{"compound": "Si", "system": "C_Si-Zn_Si, charge 0, C3v symmetry, local vibrational mode: the highest of 2, 2-fold degenerate", "method": "r2SCAN meta-GGA", "remark": "another spin is lower in r2SCAN", "fractional contribution of the defect's carbon atom to the kinetic energy of the mode": 0.80, "fraction of the mode's kinetic energy on a Si atom 1.95 Å from the defect's C atom (larger fraction of 2 such atoms)": 0.07, "lesser of the fractional contributions to the mode kinetic energy from the 2 Si neighbours 1.95 Å away from the C of the defect": 0.06, "kinetic energy distribution (KED) fraction for one silicon atom 1.96 Å from the defect's carbon": 0.06}
{"compound": "3C-SiC", "system": "Hᵢ center, 3C polytype, charge -1, Td symmetry, local vibrational mode: the only one, 3-fold degenerate", "method": "r2SCAN meta-GGA", "fractional contribution of the defect's hydrogen atom to the kinetic energy of the mode": 0.94}